First-principles data

vdW-DF gives CdZn3S3Se [P3m1] (+1.5% biaxial strain in the (0001) plane) a strain energy of 3.425 meV/atom and an average in-plane stress (σ_xx + σ_yy)/2 (tensile > 0) of 1.408 GPa.
r2SCAN meta-GGA predicts that a sheet of In3GaSe3S (-0.75% biaxial strain in its plane) has a strain energy of 0.976 meV/atom and a mean in-plane stress (σ_xx + σ_yy)/2 (negative in compression) of -0.635 N/m.
MACE-MPA-0 (machine-learned potential) predicts that LaLuO3 [P3m1] (+0.8% biaxial strain in the (0001) plane) has a strain energy of 1.389 meV/atom and an average in-plane stress (σ_xx + σ_yy)/2 (tensile > 0) of 1.867 GPa.
GFN1-xTB (tight binding) gives WMoSe₄ [P6̄m2, hexagonal] ((0001)-plane biaxial strain: -1.5%) a strain energy of 4.844 meV/atom and an average in-plane stress (σ_xx + σ_yy)/2 (tensile > 0) of -2.764 GPa.
PET-MAD-S 1.6+D3(BJ) (machine-learned potential) gives Sb2SSeTe [R3m] (+1.5% biaxial strain in the (0001) plane) a strain energy of 2.814 meV/atom and an average in-plane stress (σ_xx + σ_yy)/2 (tensile > 0) of 1.093 GPa.
MACE-MPA-0 (machine-learned potential) predicts that Fe2Pt3PdNi2 [Pmm2] (-2.4% uniaxial strain along [001]) has a strain energy of 4.029 meV/atom and a uniaxial stress (tension positive) of -3.763 GPa.
PET-OMAD-S+D3(BJ) (machine-learned potential) gives Bi₂O₃ [Fd3̄m, cubic] (under biaxial strain of +1% in the (111) plane, other dimensions fixed) a strain energy of 1.097 meV/atom and an average in-plane stress (σ_xx + σ_yy)/2 (tensile > 0) of 1.019 GPa.
CHGNet 0.3.0 (machine-learned potential) gives delta-WN ((112̄0)-plane biaxial strain: -1.5%) a strain energy of 5.241 meV/atom and an average in-plane stress (σ_xx + σ_yy)/2 (tensile > 0) of -5.566 GPa.
MACE-MPA-0 (machine-learned potential) predicts that Pb₂HfGeN₄ [Cm, monoclinic] (ε_[100] = +1%, uniaxial) has a strain energy of 0.511 meV/atom and a uniaxial stress (tension positive) of 0.966 GPa.
DFT (PBE) predicts that SrHfO₃ [Imma, orthorhombic] (under biaxial strain of +3% in the (001) plane, other dimensions fixed) has a strain energy of 25.23 meV/atom and an average in-plane stress (σ_xx + σ_yy)/2 (tensile > 0) of 9.233 GPa.
DFT (PBEsol) gives BaSrHf₂O₆ [P4/mmm, tetragonal] ((110)-plane biaxial strain: +0.5%) a strain energy of 0.646 meV/atom and an average in-plane stress (σ_xx + σ_yy)/2 (tensile > 0) of 1.689 GPa.
DFT (PBE) gives Al₂NP [R3m, rhombohedral] (-2.25% axial strain along [0001] at fixed cross-section) a strain energy of 6.839 meV/atom and a uniaxial stress (tension positive) of -6.309 GPa.
EAM (force field) gives Mg₃Al₄ [C2/m, monoclinic] ((001)-plane biaxial strain: +1%) (remark: doubtful: it relaxed to a cell whose proportions differ from the given one's by over 8%) a strain energy of 0.916 meV/atom and an average in-plane stress (σ_xx + σ_yy)/2 (tensile > 0) of 0.760 GPa.
DFT (PBEsol) predicts that Cd₂SeTe [R3m, rhombohedral] ((0001)-plane biaxial strain: +1%) has a strain energy of 1.253 meV/atom and an average in-plane stress (σ_xx + σ_yy)/2 (tensile > 0) of 0.765 GPa.
PET-OMAD-S (machine-learned potential) gives wurtzite GaAs (ε_[112̄0] = +3.6%, uniaxial) a strain energy of 8.213 meV/atom and a uniaxial stress (tension positive) of 3.183 GPa.
DFT (PBEsol) predicts that LiGaS2 [P-3m1] (+1.5% biaxial strain in the (0001) plane) has a strain energy of 3.939 meV/atom and an average in-plane stress (σ_xx + σ_yy)/2 (tensile > 0) of 2.651 GPa.